DFT results

1. RhPt2Zn (C2/m): PBEsol+DMFT calculated band gap 0.00 eV